Compound & Space group & Functional & Result \\
\hline
SnK₂O₃ & Pnma, #62 & r2SCAN & dNN(Sn–O) 1.93 Å; dNN(K–O) 2.65 Å \\
SnO & Pmn2₁, #31 & r2SCAN+rVV10 & dNN(Sn–O) 2.12 Å \\
monazite-type LaAsO4 & P21/c & r2SCAN & dNN(As–O) 1.68 Å; dNN(La–O) 2.49 Å \\
SrHfB₂O₆ & R3̄, #148 & r2SCAN & dNN(B–O) 1.37 Å; dNN(Hf–O) 2.08 Å; dNN(Sr–O) 2.57 Å \\
Cd₂P₂Se₆ & R3̄, #148 & r2SCAN+rVV10 & dNN(P–Se) 2.19 Å; dNN(Cd–Se) 2.82 Å \\
Hf2CN & R-3m & r2SCAN & dNN(Hf–C) 2.28 Å; dNN(Hf–N) 2.31 Å \\
α-CrPO₄ & - & r2SCAN+U & dNN(P–O) 1.50 Å; dNN(Cr–O) 1.95 Å \\
PtSbSe & P2₁3, #198 & r2SCAN & dNN(Pt–Sb) 2.65 Å; dNN(Pt–Se) 2.66 Å \\
BiBr₃ & C2/m, #12 & r2SCAN+rVV10 & dNN(Bi–Br) 2.87 Å \\
KP₄N₇ & Pnma, #62 & r2SCAN & dNN(P–N) 1.57 Å; dNN(K–N) 2.88 Å \\
NaCs₂AsO₄ & P2₁/m, #11 & r2SCAN & dNN(As–O) 1.69 Å; dNN(Na–O) 2.30 Å; dNN(Cs–O) 3.05 Å \\
Zn₂OS & I4̄2d, #122 & r2SCAN & dNN(Zn–O) 2.00 Å; dNN(Zn–S) 2.32 Å \\